Calculated properties

| Crystal | System | Theory | Remark | Isotropic component of the nickel-61 hyperfine tensor [MHz] |
|---|---|---|---|---|
| anatase titanium dioxide | substitutional Ni impurity at the Ti site (NiTi), charge -1, spin 1/2, about D2d symmetry, nucleus: Ni with 6 O at 1.85 to 1.99 Å, part of the defect and with the most spin | DD-PBE0 on HSE06 geometries | transition-metal guests' couplings missed their lab check; much of the isotropic part may be the PAW potential's error; the orbital term is left out, and may be large | 72.3 |